First-principles data

crystal  symmetry  system  method  result
La2Pd3Au  Fmmm  197Au Mössbauer spectrum  r²SCAN  gold quadrupole splitting Δ 3.27 mm/s; Au-site V_zz 30.1 ×10²¹ V/m²; Au-site field-gradient asymmetry parameter 0.40
Cu3AuAl2  C2/m  197Au Mössbauer spectrum  r²SCAN  gold quadrupole splitting Δ -0.59 mm/s; Au-site V_zz -5.48 ×10²¹ V/m²; Au-site field-gradient asymmetry parameter 0.37
Ru3Ir  P63/mmc  193Ir Mössbauer spectrum  r²SCAN  iridium quadrupole splitting Δ -0.30 mm/s; Ir-site V_zz -1.97 ×10²¹ V/m²; Ir-site field-gradient asymmetry parameter 0.00
Sr6IrBi2  P-62m  193Ir Mössbauer spectrum  r²SCAN+rVV10  iridium quadrupole splitting Δ -0.28 mm/s; Ir-site V_zz -1.83 ×10²¹ V/m²; Ir-site field-gradient asymmetry parameter 0.00
Au2BiTe  #166  197Au Mössbauer spectrum  r²SCAN+rVV10  gold quadrupole splitting Δ 0.19 mm/s; Au-site V_zz 1.83 ×10²¹ V/m²; Au-site field-gradient asymmetry parameter 0.00
Nb3AuZn  #198  197Au Mössbauer spectrum  r²SCAN  gold quadrupole splitting Δ -1.33 mm/s; Au-site V_zz -12.5 ×10²¹ V/m²; Au-site field-gradient asymmetry parameter 0.00
Ag5AuSn  #15  197Au Mössbauer spectrum  r²SCAN  gold quadrupole splitting Δ 1.51 mm/s; Au-site V_zz 13.1 ×10²¹ V/m²; Au-site field-gradient asymmetry parameter 0.74
WFeRhIr  #119  193Ir Mössbauer spectrum  r²SCAN  iridium quadrupole splitting Δ 0.16 mm/s; Ir-site V_zz 1.01 ×10²¹ V/m²; Ir-site field-gradient asymmetry parameter 0.00
Mn3Pd3Au2  #65  197Au Mössbauer spectrum  r²SCAN  gold quadrupole splitting Δ 1.46 mm/s; Au-site V_zz 12.2 ×10²¹ V/m²; Au-site field-gradient asymmetry parameter 0.92
IrInSn3  #51  193Ir Mössbauer spectrum  r²SCAN  iridium quadrupole splitting Δ 1.02 mm/s; Ir-site V_zz 6.09 ×10²¹ V/m²; Ir-site field-gradient asymmetry parameter 0.71
LaRuIrP2  #129  193Ir Mössbauer spectrum  r²SCAN  iridium quadrupole splitting Δ 0.09 mm/s; Ir-site V_zz 0.57 ×10²¹ V/m²; Ir-site field-gradient asymmetry parameter 0.00
La4IrSn  #15  193Ir Mössbauer spectrum  r²SCAN  iridium quadrupole splitting Δ 4.53 mm/s; Ir-site V_zz 27.3 ×10²¹ V/m²; Ir-site field-gradient asymmetry parameter 0.69
La5AuGe2  #140  197Au Mössbauer spectrum  r²SCAN  gold quadrupole splitting Δ 3.57 mm/s; Au-site V_zz 33.7 ×10²¹ V/m²; Au-site field-gradient asymmetry parameter 0.00
La4AuPTe2  #10  197Au Mössbauer spectrum  r²SCAN+rVV10  gold quadrupole splitting Δ -2.19 mm/s; Au-site V_zz -20.1 ×10²¹ V/m²; Au-site field-gradient asymmetry parameter 0.41
MgAu3Zn3  #148  197Au Mössbauer spectrum  r²SCAN  gold quadrupole splitting Δ 1.89 mm/s; Au-site V_zz 17.4 ×10²¹ V/m²; Au-site field-gradient asymmetry parameter 0.38
Ba2NiAu  #38  197Au Mössbauer spectrum  r²SCAN  gold quadrupole splitting Δ 2.43 mm/s; Au-site V_zz 20.4 ×10²¹ V/m²; Au-site field-gradient asymmetry parameter 0.88